Simulation summary

With r²SCAN+U, we obtain for Cu2CoMn3(PO4)6 (P1, triclinic) an n-type DOS effective mass of 3.5 m_e, a NC (300 K) of 1.7e+20 per cm³, an energy of the next same-spin conduction band above the lowest conduction band of 0.10 eV, a separation between Ec↑ and Ec↓ of 0.55 eV, a hole effective mass of 4.3 m_e and a hole DOS mass mdh of 3.7 m_e.